First-principles data

HgMgSe<sub>2</sub> [P3m1], -1.5% [1-100] uniaxial strain
functional: SevenNet-l3i5 (machine-learned potential)
remark: without LO-TO splitting
highest Γ-point phonon frequency: 254 cm^-1

rutile SnO<sub>2</sub> [P4<sub>2</sub>/mnm], biaxial ε<sub>∥</sub> = +1.5%, (001) plane
functional: DFT (PBE)
remark: doubtful
E<sub>strain</sub>: 4.157 meV atom⁻¹

Ti<sub>2</sub>LaKO<sub>6</sub> [Fm-3m]
functional: DFT-LDA
mass per unit volume: 5.374 g/cm^3
average nearest-neighbor distance ⟨d<sub>NN</sub>⟩: 2.085 Å

HGaO2 [P213]
functional: DFT (PBEsol)
ΔE relative to Pmn21: 89.45 meV atom⁻¹